compound & symmetry & case & theory & substitutional energy [eV] \\
\hline
Ag5PO4Te & P4/nmm & Bi substitutional on Te, 1 out of 4 & PBEsol & 0.70 \\
Co3Si & I4/mcm & Ga substitutional on Si, 1 out of 8 & PBEsol & 1.37 \\
YRh2NiB & P2/m & Mn substitutional on Ni, 1 out of 6 & HSE06 & 1.18 \\
Ca3Al3Si2NbO14 & P321 & Ga substituting for Al, 1 in 6 & HSE06 & 2.96 \\